{"compound": "GdScO3(100) grown on GaP(110)", "method": "r²SCAN+rVV10 with HSE06 band edges", "remark": "4f levels left out", "valence offset (film less substrate) [eV]": -2.60, "conduction offset (film less substrate) [eV]": 1.47}